{"formula": "Ba3As2O", "sg": "Pbam", "xc": "r2SCAN+rVV10", "constant-volume specific heat (Cv, 298 K) [J/g·K]": 0.248}
{"formula": "CsTmSiS4", "sg": "P2_12_12_1", "xc": "r2SCAN and r2SCAN+rVV10", "index of refraction for a-polarized light": 2.158, "refractive index for polarisation parallel to the b-axis": 2.119, "refractive index for light polarized along the c axis": 1.953}
{"formula": "α-NaFeO2-type SrHfN2", "sg": "R-3m", "case": "electrons", "xc": "HSE06+SOC", "S at carrier concentration 1e+18 cm⁻³ and T = 900 K [μV K⁻¹]": -603, "S at carrier concentration 1e+19 cm⁻³ and T = 900 K [μV K⁻¹]": -408, "S at carrier concentration 1e+20 cm⁻³ and T = 900 K [μV K⁻¹]": -218, "S at carrier concentration 1e+21 cm⁻³ and T = 900 K [μV K⁻¹]": -73}
{"formula": "Ag2MgSnSe4", "sg": "I-4", "xc": "r2SCAN+rVV10 and r2SCAN", "elastic constant C16 [GPa]": -0.3}